Computed values

Calculations on the reaction N-H* + Ti(OiPr)4 → N-Ti(OiPr)3* + iPrOH (first ligand exchange) on TiN(111) surface with every next-layer N site occupied by NH (0.93 nm² supercell) with r²SCAN+rVV10 yield a zero-point energy correction to the adsorption energy before reaction of 0.02 eV and a zero-point energy correction to the reaction energy from the separated reactants to the separated products of 0.02 eV.
With r²SCAN+rVV10, we obtain for the etch step H(g) → H (on its neighbour Si), with the surface's Si-Si parted (the first reaction of H• near the Si-Si back bond of (*GeCl)(*Si)2SiCl) on 2×1-reconstructed Si0.5Ge0.5(100) surface, one Cl per dimer atom (near the site: one Si atom starts bonded to Si at 2.36, Si at 2.36, Si at 2.39, Ge at 2.41 Å, 1.22 nm² cell) (remark: one random arrangement of the alloy) a zero-point correction to the adsorption energy before reaction of 0.03 eV and a ΔZPE of reaction (separated reactants → product) of 0.19 eV.
With r²SCAN+rVV10, we obtain for the etch step (*Si)(*SiH)2SiH + Br2(g) → (*Si)(*SiH)2SiBr + HBr(g) (Br2 replacing H) on Si(110), with one H on each top Si atom (1.25 nm² cell) a ZPE correction to the reactant adsorption energy of 0.01 eV and a zero-point energy correction to the reaction energy from separated reactants to separated products of -0.04 eV.
With r²SCAN+rVV10, we obtain for the reaction O-H* + SiF4 → O-SiF3* + HF (first ligand exchange) on (0001) surface of α-Al2O3, hydroxylated with 15.3 bridging OH per nm² (cell area 1.37 nm²) (remark: includes a rearrangement of the surface) a zero-point energy correction to the adsorption energy before reaction of 0.02 eV.
Calculations on the reaction Sn-O-H* + SiH(NMe2)3 → Sn-O-SiH(NMe2)2* + HNMe2 (next cycle's ligand exchange; following O-H* + SnCl4 → O-SnCl3* + HCl and then O-SnCl3* + H2O → O-SnCl2(OH)* + HCl and then O-SnCl2(OH)* + H2O → O-SnCl(OH)2* + HCl and then O-SnCl(OH)2* + H2O → O-Sn(OH)3* + HCl; the grafted Sn is bonded to one O and one OH of the surface) on α-cristobalite SiO2(101) with a single-silanol surface concentration of 4.9 × 10¹⁴ cm⁻² (cell area 1.63 nm²) with r²SCAN+rVV10 (remark: includes a rearrangement of the surface; the starting surface has a lower form) yield a zero-point energy correction to the adsorption energy before reaction of 0.06 eV.
With r²SCAN+rVV10, we obtain for the reaction O-H* + InCp → O-In* + CpH (first ligand exchange) on hydroxylated bixbyite In2O3(111), with 3.4 bridging OH per nm² (1.78 nm² cell) (remark: a bond of the adsorbed molecule has already changed) a zero-point energy correction to the adsorption energy before reaction of 0.02 eV.
With r²SCAN+rVV10, we obtain for the reaction SiH4(g) + H* → SiH3* + H2(g) (exchange with a surface group; the molecule's Si atom gives one of its own H atoms to the leaving group, and takes the surface's) at a surface Si atom on hydrogen-covered (11-20) surface of 4H-SiC (cell area 1.07 nm²) a zero-point energy correction to the adsorption energy before reaction of 0.03 eV and a zero-point energy correction to the reaction energy (separated reactants to separated products) of -0.12 eV.
Calculations on the ligand transfer F* + Al(CH3)3 → CH3* + AlF(CH3)2, which hands CH3 to a top Al atom (originally bonded to 6 F; already with 1 CH3 in place of as many F) on α-AlF3(01-12) at the hexacoordinated surface site (1.92 nm² supercell) with r²SCAN+rVV10 yield a zero-point correction to the adsorption energy before reaction of 0.08 eV.
With r²SCAN+rVV10, we obtain for the reaction O-H* + ZrCl4 → O-ZrCl3* + HCl (first ligand exchange) on hydroxylated hexagonal La2O3(0001), with 10.0 OH per nm² (1.20 nm² cell) (remark: a more strongly bound state lies off this path; other bonds change too) a zero-point energy correction to the adsorption energy before reaction of 0.02 eV.